Simulation summary

Si (Fd-3m), recoiling Si atom, bonded to 4 Si, 144-atom cell at 0 K, kicked along [-0.46 -1 -0.53], 60° from pointing at a bonded neighbour, on a line that passes 0.8 Å from the Si atom 4.4 Å ahead by r2SCAN molecular dynamics → greatest kinetic energy of any other atom (after a recoil of 6.91 eV) 2.3 eV, greatest kinetic energy of any other atom (after a recoil of 8.29 eV) 2.2 eV, greatest kinetic energy of any other atom (after a recoil of 9.95 eV) 2.8 eV, greatest kinetic energy of any other atom (after a recoil of 11.9 eV) 2.1 eV, greatest kinetic energy of any other atom (after a recoil of 13.1 eV) 0.6 eV, greatest kinetic energy of any other atom (after a recoil of 14.3 eV) 0.9 eV
alumina, O PKA, structure: corundum, PKA coordination: 4 Al, cell: 190 atoms, temperature: 0 K, recoil angle to [112̄0]: ~3°, angle from head-on to a bonded neighbor: 24°, impact parameter: 0.2 Å (O atom 4.8 Å ahead) by r2SCAN molecular dynamics → greatest kinetic energy of any other atom (after a recoil of 39.1 eV) 11.7 eV, greatest kinetic energy of any other atom (after a recoil of 42.8 eV) 12.6 eV
Si3N4, recoiling N atom, β-Si3N4 structure, on a threefold axis, bonded to 3 Si, 182-atom cell at 0 K, kicked about 3° off the line of one of its bonds, away from that neighbour, 58° from pointing at a bonded neighbour, 92° from the c axis, on a line that passes 1.2 Å from the N atom 2.5 Å ahead by r2SCAN molecular dynamics → greatest kinetic energy of any other atom (after a recoil of 11.9 eV) 1.5 eV, greatest kinetic energy of any other atom (after a recoil of 14.3 eV) 1.6 eV, greatest kinetic energy of any other atom (after a recoil of 15.7 eV) 2.2 eV, greatest kinetic energy of any other atom (after a recoil of 17.2 eV) 3.1 eV
magnesium oxide (Fm3̄m, No. 225), Mg PKA, PKA bonded to 6 O, 184-atom supercell, 0 K, recoil along [-0.03 0.87 1], 41° from the direction to a bonded neighbor, impact parameter 0.2 Å relative to the Mg atom 3.0 Å ahead by r2SCAN molecular dynamics → greatest kinetic energy of any other atom (after a recoil of 11.9 eV) 2.1 eV, greatest kinetic energy of any other atom (after a recoil of 17.2 eV) 4.1 eV, greatest kinetic energy of any other atom (after a recoil of 20.6 eV) 6.0 eV, greatest kinetic energy of any other atom (after a recoil of 24.8 eV) 8.6 eV, greatest kinetic energy of any other atom (after a recoil of 29.7 eV) 12.1 eV, greatest kinetic energy of any other atom (after a recoil of 35.7 eV) 17.0 eV